Within LDA, rhombohedral Hf₂Zr₂C₃N (R3m) is found to have a formation energy from the elements of -1.3 eV/atom.
Experimentally, HfO2 (monoclinic, P21/c) has a formation enthalpy of -1144.7 kJ/mol (298 K). fluorite HfO₂ was studied in LDA, where its formation energy from the elements equals -4.0 eV/atom.